DFT results

CuInGa4Te8 (P-42m, #111) / r2SCAN + SOC / r2SCAN gap with the coupling 0.42 eV
Ag6Sn5 (C2/c, #15) / DFT (r2SCAN) / electrons per atom (filled shells, Ag 4d) 9.8 / band centre from the Fermi level (filled shells, Ag 4d) -5.28 eV / electrons per atom (filled shells, Sn 5s) 1.7 / band centre from the Fermi level (filled shells, Sn 5s) -7.07 eV / electrons per atom (filled shells, Sn 5p) 2.7 / band centre from the Fermi level (filled shells, Sn 5p) -2.93 eV
Li3PbMnO6 (P1, #1) / hybrid DFT (HSE06) / calculated least direct gap 1.63 eV / calculated band gap with spin-orbit coupling 1.50 eV
HfZr3C2S2 (P3m1, #156) / DFT (r2SCAN) / colour CIELAB (L*) 73 / colour CIELAB (a*) 2 / colour CIELAB (b*) 7 / colour CIELAB (C*) 7
Ca2BiNbO6 (Cmc21, #36) / r2SCAN shifted to the HSE06 gap / onset of direct absorption at 1 per μm 4.92 eV / calculated onset above band gap 0.58 eV / onset of direct absorption at 10 per μm 5.29 eV / direct absorption at 589 nm 0.00 per μm / efficiency of an ideal solar cell 0.5 μm thick by direct absorption 0.0 %
Nb6MoCr (I4/mmm) / DFT (r2SCAN) / permittivity at 633 nm (ε1) -2.2 / permittivity at 633 nm (ε2) 25
Y2Mg (Cmcm) / DFT (r2SCAN) / mean Bader basin volume (Y) 26.6 Å³ / mean Bader basin volume (Mg) 32.5 Å³
Zr6CI12 (R-3, #148) / r2SCAN+rVV10 / bulk over shear modulus 1.29 / longitudinal sound speed 2.75 km/s / transverse sound speed 1.70 km/s / mean sound speed 1.87 km/s / Debye temperature 175 K / minimum lattice thermal conductivity 0.34 W/(m K)
ZnNiP4O12 (C2/c, #15) / r2SCAN+U / shear modulus 41.7 GPa / Young's modulus 105 GPa / Poisson ratio 0.26 / density 3.48 g/cm³ / hydrostatic bulk modulus 69.5 GPa / universal anisotropy index 0.49
CoPdGe2 (Pmc21, #26) / DFT (r2SCAN) / nearest neighbours (Co–Ge) 2.36 Å / nearest neighbours (Pd–Ge) 2.45 Å
SrMgCr2O8 (P-3m1, #164) / DFT (r2SCAN) / shear modulus 26.4 GPa / Young's modulus 70.2 GPa / Poisson ratio 0.33 / density 3.28 g/cm³ / hydrostatic bulk modulus 68.0 GPa / universal anisotropy index 1.4
Cu2ScCrO4 (P-3m1, #164) / r2SCAN+U / gap slope with pressure 18.6 meV/GPa / calculated gap slope with log volume -2.84 eV / log moment slope with log volume 0.33 / hydrostatic bulk modulus 153 GPa
V2Si (Pnma, #62) / DFT (r2SCAN) / interband ε2 (3 eV) 20 / interband ε2 (5 eV) 9.9
BaAg2NpBr8 (P-1, #2) / r2SCAN+U / magnetic moment 0.25 μB/atom
RhSbS (Pca21, #29) / DFT (r2SCAN) / formation energy -0.67 eV/atom
Li2TaNbRu2Si2 (P-4m2, #115) / DFT (r2SCAN) / electron mass (in the ab plane) 0.37 m_e / electron mass (along c) 0.31 m_e
Tm5Ru2O12 (C2/m) / DFT (r2SCAN) / hole mass (along c) 12 m_e / hole mass (along b) 16 m_e
C3H5NO2SZn (P212121, #19) / r2SCAN+rVV10 / field gradient Vzz (N) -5.78 ×10²¹ V/m² / field gradient's asymmetry (N) 0.41 / quadrupole coupling size (N) 2.86 MHz / highest NQR line (N) 2.44 MHz / field gradient Vzz (Zn) 5.52 ×10²¹ V/m² / field gradient's asymmetry (Zn) 0.65
BaYBS4 (P21/m) / DFT (r2SCAN) / field gradient Vzz (B) -0.199 ×10²¹ V/m² / field gradient's asymmetry (B) 0.97 / quadrupole coupling size (B) 0.196 MHz / highest NQR line (B) 0.112 MHz
La2Ni4AgGe3 (P-4m2, #115) / DFT (r2SCAN) / interband ε2 (3 eV) 9.6 / interband ε2 (5 eV) 7.3
Ti2Ir2Au (P4/mbm, #127) / DFT (r2SCAN) / states at the Fermi level 0.51 per eV per atom
Ni3AuGe6 (R-3m) / DFT (r2SCAN) / states at the Fermi level 0.32 per eV per atom
Ni4ZnAl (C2/m, #12) / DFT (r2SCAN) / bulk modulus 188 GPa
Ba2SrRhO6 (Fm-3m, #225) / DFT (r2SCAN) / electron density of states mass 1.3 m_e / effective density of conduction states at 300 K 3.7e+19 per cm³ / distance to the next conduction band of its spin 0.41 eV / hole mass 2.7 m_e / hole density of states mass 4.2 m_e / effective density of valence states at 300 K 2.2e+20 per cm³